Calculated properties

At the DFT (PBEsol) level, the (11-20) surface of In3GaAs4 in P3m1 (4.2 Å film) shows an ionization energy of 5.38 eV. According to HSE06 hybrid DFT, MgCdZnHgS₄ in I4̄ has an effective mass of electrons of 0.19 m₀. According to HSE06 hybrid DFT, hafnium replacing tin in stannite CZTS (Hf doping level: 12.5%) has a calculated largest spacing between adjacent energy levels near the Fermi level of 1.387 eV and a calculated HOMO-LUMO energy gap ΔEHL of 1.387 eV. According to vdW-DF2, the (010) face of GaAlS₃ in Pnma (d_slab = 7.1 Å) (remark: doubtful: it includes the strain energy of another functional's geometry) has a specific surface energy of 0.25 J m-2. According to r2SCAN+D3(BJ), the neutral oxygen self-interstitial in SrMg₂Ti₂O₇ in Imm2 (24-atom supercell, elemental reference states) (remark: doubtful: it includes the strain energy of another functional's geometry) has an E_form of 1.33 eV. According to PET-OMat-S (machine-learned potential), the neutral barium self-interstitial in Ba₂Pt₃Ga in Pmm2 (24-atom supercell, elemental reference states) has an E_form of 2.29 eV. According to r2SCAN meta-GGA, lead replacing gallium in TiNbGaAl in Pmmm (1/8 substitution) has an electronic density of states near the Fermi level (within about 0.4 eV) of 0.518 states/eV per atom. According to r2SCAN meta-GGA, the (100) face of BaAu₂Ga₂ in I4/mmm (d_slab = 9.1 Å) has an average nearest-neighbour interatomic distance of 2.778 Å, a separation of the film's two opposite outermost atomic planes of 6.881 Å and a shortest interatomic distance of 2.598 Å. According to PET-OMat-S (machine-learned potential), a neutral copper monovacancy in ScCu₂O₄ in I4₁/a (28-atom supercell, elemental reference states) has an E_form of 1.97 eV. At the r2SCAN meta-GGA level, the (101) surface of δ′-Ti2N in I41/amd (3.7 Å film) shows an electronic density of states near the Fermi level (within about 0.2 eV) of 1.243 states/eV per atom. At the rev-vdW-DF2 level, titanium replacing tantalum (site 2 of 4) in Ta₇Mo in P2/m (1/28 substitution) (remark: doubtful: it includes the strain energy of another functional's geometry) shows a ΔE_sub of 0.13 eV. According to vdW-DF2, a (001)-cut slab of Mg₂Zr₂Zn (with a thickness of about 10 Å, orientation given in the ordered crystal's own axes) has an electronic density of states near the Fermi level (within about 0.2 eV) of 0.940 states/eV per atom. At the DFT-LDA level, a neutral interstitial boron atom in La₂AgSi₂ in P4/mbm (30-atom host supercell) shows an electronic density of states near the Fermi level (within about 0.4 eV) of 0.535 states/eV per atom. At the r2SCAN meta-GGA level, a neutral In-on-Pt antisite (next to 4 In and 8 Pt) in WPt6In in P4/mmm (32-atom cell) shows an average outward displacement of the defect's nearest neighbors of 0.023 Å and a maximum host-atom displacement of 0.118 Å. At the optPBE-vdW level, the (100) face of ordered ZrIn₀.₅Al₀.₅ in I4/mmm (d_slab = 8.6 Å) shows a work function Φ of 3.97 eV. At the LAK level, arsenic replacing phosphorus in CaRh₂P₂ in I4/mmm (As doping level: 10%) shows an electronic density of states near the Fermi level (within about 0.4 eV) of 0.511 states/eV per atom.